Simulation summary

Sc segregated at the fcc Cu Σ5 (310)[001] symmetric tilt GB, substituting for Cu, 4.95 solute atoms per nm²
functional: r²SCAN
shortest Sc-Cu distance: 2.69 Å
Bader charge of the Sc solute: 1.62 e
expansion normal to the boundary, relative to the clean one: 0.29 Å